Simulation summary

Compound	Method	Remark	Binding energy of the free neutral atom to the sheet (positive if bound) [eV]
Cl adatom on freestanding monolayer 2H-MoS₂ under 4% biaxial tensile strain	hybrid DFT (HSE06)	not checked against measurements	0.57
K adatom on freestanding monolayer 1T-SnSe₂	r²SCAN+rVV10	depends on the cell's size; not checked against measurements	3.01
F adatom on freestanding monolayer 2H-WSe₂ under 2% biaxial tensile strain	hybrid DFT (HSE06)	not checked against measurements	1.21
Al adatom on free-standing monolayer GeS (puckered)	r²SCAN+rVV10	the same atoms are lower as another defect; not checked against measurements	1.91
one Cl adatom on the Se-terminated face of free-standing Janus WSSe monolayer (2H phase)	rev-vdW-DF2	its spin or shape changed in this method; not checked against measurements	1.16
interstitial B inside the layer in free-standing monolayer 1T-HfS2	r²SCAN+rVV10	depends on the cell's size; a carrier spreads over the cell; not checked against measurements	3.07
an adatom of Ni on free-standing monolayer SnS (puckered)	rev-vdW-DF2	the same atoms are lower as another defect; not checked against measurements	3.75